First-principles data

trigonal RbMoS2O8 (#147) by r2SCAN+U => mean on site force constant (Rb) 29 N/m, mean on site force constant (Mo) 376 N/m, mean on site force constant (S) 1233 N/m, mean on site force constant (O) 370 N/m